DFT results

Crystal  Space group  System  Functional  Mean distance to the nearest neighbour [Å]  Mean distance from the Tl site to its 4 nearest neighbours [Å]
Tl2SbBi  P-4m2  on the lattice of In2SbBi  DFT (LDA)  2.820  2.834